crystal, symmetry, theory, C33 [GPa], C44 [GPa], polycrystalline Poisson's ratio ν (Hill average), vL (polycrystal) [km/s], transverse elastic wave velocity in the polycrystal [km/s], Debye temperature from elastic wave velocities [K]
Sc₄AuCu₂Ga, "R-3m, rhombohedral", PBEsol, 180.8, 38.81, 0.314, 4.826, 2.512, 321.7